DFT results

Calculations on a Cl atom (in BCl; bonded to B) of reacted BCl3 (split into BCl (on Co) and 2 × Cl (on Co)) on bare Co(0001) (coverage 1.19 per nm²) with r2SCAN+rVV10 (remark: other products may be lower) yield a bond distance R(Cl–B) of 1.73 angstrom and a vertical position with respect to the top non-H surface atom prior to adsorption of 3.2 angstrom.